* orthorhombic AgCuRuO₄ in No. 74: r2SCAN+U distance between the nearest copper and oxygen atoms 1.97 Å, distance between the nearest ruthenium and oxygen atoms 1.97 Å, distance between the nearest silver and oxygen atoms 2.22 Å
* Ga2TeSeS in Cc: r2SCAN+rVV10 distance between the nearest gallium and sulfur atoms 2.22 Å, distance between the nearest gallium and selenium atoms 2.44 Å, distance between the nearest gallium and tellurium atoms 2.62 Å
* monoclinic Pb₂Cu₁₀O₄(SeO₃)₄Cl₇ in No. 8: r2SCAN+U+rVV10 distance between the nearest selenium and oxygen atoms 1.69 Å, distance between the nearest copper and oxygen atoms 1.87 Å, distance between the nearest copper and chlorine atoms 2.11 Å, distance between the nearest lead and oxygen atoms 2.38 Å
* rhombohedral LaMg₃Bi₃ in No. 148: r2SCAN+rVV10 distance between the nearest magnesium and bismuth atoms 2.91 Å, distance between the nearest lanthanum and bismuth atoms 3.31 Å
* Mg4Pd2In in P63/mmc: r2SCAN distance between the nearest magnesium and palladium atoms 2.61 Å, distance between the nearest magnesium and indium atoms 2.69 Å
* Mg2PtSi2 in C2/m: r2SCAN closest Si–Si contact distance 2.36 Å, distance between the nearest platinum and silicon atoms 2.41 Å, distance between the nearest magnesium and silicon atoms 2.72 Å, distance between the nearest magnesium and platinum atoms 2.75 Å
* hexagonal CaPd₃Sn₂ in No. 191: r2SCAN distance between the nearest palladium and tin atoms 2.69 Å, distance between the nearest calcium and tin atoms 3.38 Å
* orthorhombic Sr₂NiIrIn₄ in No. 38: r2SCAN distance between the nearest nickel and indium atoms 2.70 Å, distance between the nearest iridium and indium atoms 2.78 Å, distance between the nearest strontium and nickel atoms 3.04 Å, distance between the nearest strontium and iridium atoms 3.08 Å
* monoclinic Ra₂AlCmO₅ in No. 11: r2SCAN distance between the nearest aluminum and oxygen atoms 1.77 Å, minimum Cm–O interatomic distance 2.27 Å, distance between the nearest radium and oxygen atoms 2.74 Å
* orthorhombic Sr₅Ge₂P₆ in No. 55: r2SCAN+rVV10 distance between the nearest germanium and phosphorus atoms 2.32 Å, distance between the nearest strontium and phosphorus atoms 3.00 Å
* C13H8Br2ClN3O2 in P-1: r2SCAN+rVV10 distance between the nearest hydrogen and oxygen atoms 1.01 Å, distance between the nearest hydrogen and nitrogen atoms 1.02 Å, distance between the nearest carbon and hydrogen atoms 1.08 Å, distance between the nearest carbon and oxygen atoms 1.24 Å, distance between the nearest carbon and nitrogen atoms 1.29 Å, closest C–C contact distance 1.38 Å
* orthorhombic K₂CdSn in No. 63: r2SCAN distance between the nearest cadmium and tin atoms 2.78 Å, distance between the nearest potassium and tin atoms 3.73 Å
* cubic Hg₂Ta₂O₇ in No. 227: r2SCAN distance between the nearest tantalum and oxygen atoms 1.97 Å, distance between the nearest mercury and oxygen atoms 2.27 Å
* monoclinic Ca₅Au₂ in No. 15: r2SCAN distance between the nearest calcium and gold atoms 2.97 Å
* tetragonal V₂Ga₃ in No. 83: r2SCAN closest Ga–Ga contact distance 2.53 Å, distance between the nearest vanadium and gallium atoms 2.54 Å
* cubic CuV₂S₄ in No. 216: r2SCAN distance between the nearest copper and sulfur atoms 2.19 Å, distance between the nearest vanadium and sulfur atoms 2.36 Å
* trigonal NaPbErCl₆ in No. 163: r2SCAN+rVV10 distance between the nearest erbium and chlorine atoms 2.61 Å, distance between the nearest sodium and chlorine atoms 2.74 Å, distance between the nearest lead and chlorine atoms 2.89 Å
* orthorhombic Pd₄In₃Ga₄ in No. 71: r2SCAN distance between the nearest palladium and gallium atoms 2.57 Å, distance between the nearest palladium and indium atoms 2.73 Å
* Y2Ni2Pt5Al in P4/mbm: r2SCAN distance between the nearest nickel and platinum atoms 2.51 Å, distance between the nearest yttrium and nickel atoms 2.62 Å, distance between the nearest platinum and aluminum atoms 2.76 Å
* monoclinic Eu₃Os₂O₁₀ in No. 12: r2SCAN distance between the nearest osmium and oxygen atoms 1.87 Å, distance between the nearest europium and oxygen atoms 2.34 Å
* tetragonal CaCu₂Sb₂ in No. 129: r2SCAN distance between the nearest copper and antimony atoms 2.51 Å, distance between the nearest calcium and antimony atoms 3.32 Å
* triclinic CaAsO₃ in No. 2: r2SCAN distance between the nearest arsenic and oxygen atoms 1.67 Å, distance between the nearest calcium and oxygen atoms 2.27 Å
* monoclinic Ca₂Ti₆O₁₁N₂ in No. 8: r2SCAN distance between the nearest titanium and oxygen atoms 1.81 Å, distance between the nearest titanium and nitrogen atoms 1.84 Å, distance between the nearest calcium and oxygen atoms 2.42 Å
* hexagonal CaAl₂Si₂ in No. 194: r2SCAN distance between the nearest aluminum and silicon atoms 2.50 Å, distance between the nearest calcium and silicon atoms 3.06 Å
* hexagonal Mg₃Bi in No. 194: r2SCAN closest Mg–Mg contact distance 3.13 Å, distance between the nearest magnesium and bismuth atoms 3.19 Å
* orthorhombic Pd₃Au₂Zn in No. 65: r2SCAN distance between the nearest palladium and zinc atoms 2.63 Å, distance between the nearest palladium and gold atoms 2.70 Å
* cubic Ba₆PuO₈ in No. 225: r2SCAN distance between the nearest plutonium and oxygen atoms 2.26 Å, distance between the nearest barium and oxygen atoms 2.72 Å
* Mg14CrSb in P-6m2: r2SCAN distance between the nearest magnesium and chromium atoms 3.09 Å, closest Mg–Mg contact distance 3.10 Å, distance between the nearest magnesium and antimony atoms 3.16 Å
* cubic Ca₆In₂ON in No. 225: r2SCAN distance between the nearest calcium and nitrogen atoms 2.42 Å, distance between the nearest calcium and oxygen atoms 2.47 Å, distance between the nearest calcium and indium atoms 3.46 Å
* triclinic C₁₆H₂₂Fe₃N₂O₂₀P₄ in No. 2: r2SCAN+rVV10 distance between the nearest hydrogen and oxygen atoms 0.96 Å, distance between the nearest nitrogen and hydrogen atoms 1.03 Å, distance between the nearest hydrogen and carbon atoms 1.08 Å, distance between the nearest carbon and oxygen atoms 1.24 Å, closest C–C contact distance 1.38 Å, distance between the nearest phosphorus and oxygen atoms 1.50 Å
* CuRuO4 in Pnc2: r2SCAN distance between the nearest ruthenium and oxygen atoms 1.88 Å, distance between the nearest copper and oxygen atoms 1.95 Å
* triclinic TlPO₄·H₂O in No. 2: r2SCAN distance between the nearest hydrogen and oxygen atoms 0.98 Å, distance between the nearest phosphorus and oxygen atoms 1.53 Å, distance between the nearest thallium and oxygen atoms 2.16 Å